formula, theory, remark, result
nearest-neighbor O_Se–O_Se pair on opposite sides of a free-standing 2H-MoSe₂ monolayer, rev-vdW-DF2, not checked against measurements, neutral defect formation energy referenced to O₂ gas and solid Se -3.45 eV
C_N (inner site) in free-standing monolayer MoSi₂N₄, HSE06, depends on the cell's size; not checked against measurements, formation energy when neutral (from graphite and N2 gas) 3.15 eV
Si on Sn's site in free-standing monolayer SnS (puckered), r2SCAN+rVV10, "the same atoms are lower as another defect; a lower bound, as the guest's own compounds aren't counted; not checked against measurements", "formation energy of the neutral defect under Sn-rich conditions, with μ_Si referenced to diamond-structure Si 0.88 eV; formation energy of the neutral defect under S-rich conditions, with μ_Si referenced to diamond-structure Si 0.11 eV"
F on As's site in free-standing monolayer arsenene (buckled honeycomb), rev-vdW-DF2, depends on the cell's size; the same atoms are lower as another defect; not checked against measurements, "neutral defect formation energy referenced to F₂ gas and solid As -1.37 eV; formation energy of the neutral defect, with As referenced to the monolayer and other species to their elemental phases -1.25 eV"
substitutional Mo on the N site (Mo_N) in freestanding monolayer h-BN, HSE06, "depends on the cell's size; a lower bound, as the guest's own compounds aren't counted; not checked against measurements", "formation energy of the neutral defect under B-rich conditions, with μ_Mo referenced to bcc Mo 7.27 eV; formation energy of the neutral defect under N-rich conditions, with μ_Mo referenced to bcc Mo 9.94 eV"
ruthenium atom replacing tellurium in a free-standing 2H-MoTe₂ monolayer, r2SCAN+rVV10, "a lower bound, as the guest's own compounds aren't counted; not checked against measurements", "neutral defect formation energy under Mo-rich conditions, with μ_Ru referenced to hcp Ru 3.35 eV; neutral defect formation energy under Te-rich conditions, with μ_Ru referenced to hcp Ru 3.69 eV"
Se on S's site beside a vacancy of S across the layer in free-standing monolayer 2H-WS2, rev-vdW-DF2, not checked against measurements, E_form of the neutral defect relative to elemental solid Se and α-S 3.50 eV
Cr on Mo's site in free-standing monolayer MoSSe (Janus 2H), r2SCAN+rVV10, not checked against measurements, "formation energy for q = 0, chemical potentials from bcc Cr and bcc Mo 1.07 eV"
substitutional As on the Se site in a freestanding pentagonal PdSe₂ monolayer, rev-vdW-DF2, "a lower bound, as the guest's own compounds aren't counted; not checked against measurements", "formation enthalpy of the neutral defect in the Se-rich limit, with the As chemical potential set by solid As 0.70 eV; formation enthalpy of the neutral defect in the Pd-rich limit, with the As chemical potential set by solid As 0.51 eV"
In_Si in free-standing monolayer WSi₂N₄, HSE06, depends on the cell's size; not checked against measurements, formation energy when neutral (from solid In and diamond-structure Si) 4.55 eV
tantalum atom replacing sulfur in a free-standing 2H-MoS₂ monolayer, HSE06, "a lower bound, as the guest's own compounds aren't counted; not checked against measurements", "formation energy of the neutral defect under Mo-rich conditions, with μ_Ta referenced to bcc Ta 3.31 eV; formation energy of the neutral defect under S-rich conditions, with μ_Ta referenced to bcc Ta 4.77 eV"
interstitial H inside the layer in free-standing monolayer GaSe, HSE06, not checked against measurements, ΔHf(q = 0) vs H₂ gas 1.67 eV
vanadium on In's site in free-standing monolayer InSe, rev-vdW-DF2, "a lower bound, as the guest's own compounds aren't counted; not checked against measurements", "formation energy of the neutral defect under In-rich conditions, with μ_V referenced to bcc V 1.14 eV; formation energy of the neutral defect under Se-rich conditions, with μ_V referenced to bcc V 0.26 eV"
Al_Se defect in a free-standing 1T-PtSe₂ monolayer, r2SCAN+rVV10, depends on the cell's size; not checked against measurements, "neutral formation energy E_f⁰ (fcc Al, solid Se references) 1.06 eV"